{"compound": "ordered ZnSn₀.₅Si₀.₅O₃", "space_group": "#146", "system": "using the Zn₂SnGeO₆ cell parameters", "method": "LDA", "electron effective mass m* [m₀]": 0.22}